First-principles data

RuIr6Ga (space group No. 123), neutral boron interstitial (B_i), 32-atom host supercell, chemical potentials taken from the elemental phases / r2SCAN (remark: doubtful) / formation energy: 0.34 eV
Sb2SeTe2 (space group No. 2), neutral missing antimony atom (VSb) (next to 2 Se and 4 Te), 30-atom host supercell, chemical potentials taken from the elemental phases / SevenNet-l3i5+D3(BJ) (machine-learned potential) / formation energy: 0.99 eV
HfZrTa4 (space group F-43m), neutral Hf-on-Ta antisite, 24-atom cell, from the pure elements / PBEsol / formation energy: 0.55 eV
Ti5Mo3 (space group No. 25), neutral boron interstitial (B_i), Mo-rich limit, 32-atom supercell / r2SCAN / formation energy: -0.20 eV
Cs2SiH6 (space group No. 225), neutral missing silicon atom (VSi), 36-atom host supercell, chemical potentials taken from the elemental phases / PBEsol / formation energy: 2.09 eV
Sr2Pd4As3 (space group No. 5), neutral boron interstitial (B_i), 36-atom host supercell, chemical potentials taken from the elemental phases / HSE06 (remark: doubtful: it includes the strain energy of another functional's geometry) / formation energy: 0.85 eV
Mg12AuIn3 (space group No. 123), neutral missing magnesium atom (VMg) (site 5 of 5), 32-atom host supercell, chemical potentials taken from the elemental phases / optB88-vdW (remark: doubtful: it includes the strain energy of another functional's geometry) / formation energy: 0.51 eV
CrCo4Ga3 (space group No. 123), neutral missing cobalt atom (VCo) (8-fold site), 32-atom host supercell, chemical potentials taken from the elemental phases / PBEsol / formation energy: 0.45 eV
SrHfB2C2 (space group P-3m1), neutral C vacancy, 24-atom cell, from the pure elements / PET-OMAD-S (machine-learned potential) / formation energy: 2.77 eV
HfCrAl4 (space group No. 51), neutral missing chromium atom (VCr), 24-atom host supercell, chemical potentials taken from the elemental phases / r2SCAN / formation energy: -0.14 eV
Ir3Cu (space group C2/m), neutral Cu-on-Ir antisite (next to 4 Cu and 8 Ir), 36-atom cell, Ir-rich / PBEsol / formation energy: 0.05 eV
CaCr2B6 (space group Immm), neutral Cr vacancy, 27-atom cell, from the pure elements / BEEF-vdW (remark: doubtful: it includes the strain energy of another functional's geometry) / formation energy: 2.99 eV
Ba2NiCu (space group R3m), neutral Cu-on-Ni antisite, 28-atom cell, from the pure elements / SevenNet-l3i5 (machine-learned potential) / formation energy: -0.02 eV
Ga2Al6As5Sb3 (space group No. 8), neutral missing antimony atom (VSb) (site 2 of 3), 48-atom host supercell, chemical potentials taken from the elemental phases / LDA (remark: doubtful: it includes the strain energy of another functional's geometry) / formation energy: 2.79 eV
Ca5MgZn2 (space group No. 69), neutral native zinc interstitial (Zn_i), 32-atom host supercell, chemical potentials taken from the elemental phases / PET-MAD-S 1.6 (machine-learned potential) / formation energy: -0.04 eV
WMoCu2Al8 (space group No. 149), neutral missing copper atom (VCu) (next to 9 Al and 3 Mo), 36-atom host supercell, chemical potentials taken from the elemental phases / HSE06 (remark: doubtful: it includes the strain energy of another functional's geometry) / formation energy: 1.28 eV